First-principles data

SiO<sub>2</sub>(101) (α-cristobalite, 4.9 single silanols/nm²), band of the rock of CH3 bonded to C (the lower in wavenumber of 2 such; 2 modes per cell) at the reacting site after the step O-H* + Hf(MeCp)2Me(OMe) → O-Hf(MeCp)2(OMe)* + CH4, 1.6 nm² cell / DFT (PBEsol) (remark: such values missed their lab check in r2SCAN+rVV10; the product may have lower forms) / harmonic band position averaged over modes with intensities as weights: 951 cm-1
monoclinic HfO2 (P21/c), interstitial B, charge -1, C1 symmetry, local vibrational mode: the only one, mainly a stretch of O-B / PBEsol at r2SCAN's lattice (remark: its lab check passed, but had no case like this) / harmonic wavenumber: 1076 cm-1
(0001)-oriented β-Si<sub>3</sub>N<sub>4</sub> with 6.0 NH<sub>2</sub> and 6.0 NH surface species per nm², band of the rock of NH2 bonded to Si (the 2nd highest in wavenumber of 3 such; one mode per cell) at the reacting site after the step N-H* + Hf(NMe2)4 → N-Hf(NMe2)3* + HNMe2, 1.5 nm² cell / DFT (PBEsol) (remark: such values missed their lab check in r2SCAN+rVV10; the product may have lower forms; less sure, as it couples to atoms that were held) / harmonic wavenumber: 827 cm-1
bixbyite In2O3 (Ia-3), vacancy of In next to interstitial H, charge -2, C1 symmetry, local vibrational mode: the 3rd highest of 3, a bend or wag of H across its bond to O / r2SCAN meta-GGA / harmonic wavenumber: 784 cm-1 / harmonic vibrational frequency with ¹⁸O substituted for ¹⁶O at an O site 0.99 Å from the defect H atom: 779 cm-1
otherwise clean Si(001)-(2×1) surface, band of the Si-Si stretch of SiH2 bonded to two Si (mixed with the motion of the slab's own bonds; the lower in wavenumber of 2 such; one mode per cell) at the reacting site before the step SiH2* → Si* + H2(g) (bridging the two atoms of one dimer (Si and Si)), 2.4 nm² cell / r2SCAN+rVV10 (remark: less sure, as it couples to atoms that were held) / harmonic wavenumber: 430 cm-1
gaseous NO3, name: the neutral radical of the nitrato ligand / ωB97X-D3(BJ) / ω_1 (harmonic, 6 modes in ascending order): 362 cm-1 / ω_2 (harmonic, 6 modes in ascending order): 478 cm-1 / ω_3 (harmonic, 6 modes in ascending order): 806 cm-1 / ω_4 (harmonic, 6 modes in ascending order): 808 cm-1 / ω_5 (harmonic, 6 modes in ascending order): 1151 cm-1 / ω_6 (harmonic, 6 modes in ascending order): 1640 cm-1
Si<sub>0.5</sub>Ge<sub>0.5</sub>(100)-(2×1) at 1 ML H coverage (one H on each dimer atom), band of the antisymmetric C-H stretch of CH3 bonded to Si (6 modes per cell) at the reacting site after the step Si-H* + SiMe3(NMe2) → Si-SiMe3* + HNMe2, 1.2 nm² cell / r2SCAN+rVV10 (remark: one random arrangement of the alloy; the product may have lower forms) / harmonic band position averaged over modes with intensities as weights: 3093 cm-1 / fundamental frequency in the Morse oscillator model: 2964 cm-1 / harmonic wavenumber after deuteration (H → D): 2287 cm-1
β-gallium oxide, Si–H complex (Si<sub>Ga</sub>–H<sub>i</sub>), charge 0, at a 4-fold site of Ga, C1 symmetry, local vibrational mode: the highest of 5, mainly a stretch of Si-H / r2SCAN meta-GGA (remark: rough, as the stretch pulls hard on its neighbours) / harmonic wavenumber: 1924 cm-1 / harmonic wavenumber with deuterium substituted for the hydrogen atom of the defect: 1380 cm-1
gaseous WHCl, name: chlorohydridotungsten / ωB97X-D3(BJ) / ω_1 (harmonic, 3 modes in ascending order): 390 cm-1 / ω_2 (harmonic, 3 modes in ascending order): 450 cm-1 / ω_3 (harmonic, 3 modes in ascending order): 1956 cm-1
hydroxylated m-ZrO<sub>2</sub>(-111) surface (coverages in nm⁻²: terminal OH 2.3, bridging OH 2.3, H<sub>2</sub>O 2.3), band of the free O-H stretch of hydrogen-bonded OH2 bonded to Zr (3 modes per cell), 1.3 nm² cell / r2SCAN+rVV10 (remark: such values missed their lab check in r2SCAN+rVV10) / harmonic band position averaged over modes with intensities as weights: 3719 cm-1 / harmonic wavenumber after deuteration (H → D): 2706 cm-1
Ge(110) surface with all other sites capped by H, band of the bend of GeH bonded to three Ge (4 modes per cell) at the reacting site before the step SiH3* → SiH* + H2(g) (at two bonded surface atoms (Ge-SiH3 and Ge-H)), 1.4 nm² cell / DFT (PBEsol) / harmonic band position averaged over modes with intensities as weights: 536 cm-1
InGaZnO<sub>4</sub> (IGZO) (No. 10), N–N complex (N<sub>O</sub>–N<sub>O</sub>), Ga and Zn ordered in rows, charge -1, C1 symmetry, local vibrational mode: the 2nd highest of 2 / RPBE at r2SCAN's lattice (remark: its lab check passed, but had no case like this; may lie within the host's longitudinal optical band) / harmonic wavenumber: 687 cm-1